Simulation summary

PBEsol+D3(BJ) predicts that ordered Ba0.25Sr0.25Ca0.5I2 (No. 71) has a volume of 44.0 Å3/atom.

BEEF-vdW predicts that CaCd2ZnTe4 (No. 160) has a theoretical VBM–CBM gap of 0.83 eV.

PET-OMat-S (machine-learned potential) gives ScGeSb (No. 129) a polycrystalline shear modulus in the Voigt-Reuss-Hill approximation of 44.16 GPa, a VRH-averaged elastic modulus E of 109.2 GPa, a C11 of 130.1 GPa, a C12 of 52.99 GPa, a C13 of 29.37 GPa and a C33 of 138.3 GPa.

SevenNet-0 (machine-learned potential) gives TiWRhAl3 (No. 38) an E_form of -0.57 eV per atom.

MACE-MPA-0 (machine-learned potential) gives AgZn3InO5 (No. 1) (remark: without LO-TO splitting) a highest phonon wavenumber at q = 0 (without LO–TO splitting) of 539 1/cm.

r2SCAN gives TiAuB (No. 63) (on the lattice of TiCuB) a mean density of states in a window of roughly ±0.2 eV centred on E_F of 0.287 states/eV per atom.

HSE06 predicts that ZrZnSi (P-6m2) has an E_form of -0.57 eV per atom.

optB88-vdW gives ordered Zr0.25Ti0.75S1.75Se0.25 (No. 156) a volume of 20.4 Å3/atom.